{"formula": "Zr3InC", "sg": "Pm-3m", "case": "neutral In vacancy, 40-atom cell, from the pure elements", "xc": "OFR2", "remark": "doubtful: it includes the strain energy of another functional's geometry", "defect formation energy [eV]": 3.93}
{"formula": "orthorhombic TaNb₂W₄Mo", "sg": "Pmmm", "case": "neutral Mo antisite on the Ta site (Mo_Ta), relative to the pure elements, supercell of 32 atoms", "xc": "r2SCAN", "defect formation energy [eV]": -0.05}